Formula  Symmetry  Method  Calculated excess of the least direct gap over the band gap by DD-RSH-CAM [eV]
Li4TeI2  #166  DD-RSH-CAM with spin-orbit coupling  0.47